Calculated properties

crystal & case & theory & result \\
\hline
first transition state in the aqueous cleavage of the Si-H bond of Si(OH)-H on an edge of a ten-atom cage cut from silicon and capped with H, as on a (100) face (a cluster model of silicon) by water (helped by NH3) & 3 further explicit waters, etchant at 1 mol/L, associative path; at this point: Si-O forms and H transfer & ωB97M-V/SMD//B3LYP-D4 & Si(central)–H(leaving) Wiberg index 0.85; q$_{IAO}$(central Si) 0.91 e; IAO partial charge of the leaving hydrogen atom -0.19 e; Wiberg bond index of the forming Si–O bond 0.40 \\
intermediate in the aqueous cleavage of the Si-H bond of Si(SiH3)2F-H (a cluster model of silicon) by OH⁻ with N(CH3)4⁺ & 3 further explicit waters, etchant at 1 mol/L, its parts already together, associative path; at this point: adduct & ωB97M-V/SMD//B3LYP-D4 & Si(central)–H(leaving) Wiberg index 0.93; q$_{IAO}$(central Si) 0.71 e; IAO partial charge of the leaving hydrogen atom -0.15 e; Wiberg bond index (WBI) for the new Si-O bond 0.65 \\
the first transition state in the aqueous oxidation of the Si-H bond of Si(OH)3-H by ClO⁻ & 3 further explicit waters, etchant at 1 mol/L, multistep oxidation; at this point: Si-O forms & ωB97M-V/SMD//B3LYP-D4 & Si(central)–H(leaving) Wiberg index 0.81; q$_{IAO}$(central Si) 1.64 e; IAO partial charge of the leaving hydrogen atom -0.25 e; Wiberg bond index of the forming Si–O bond 0.24 \\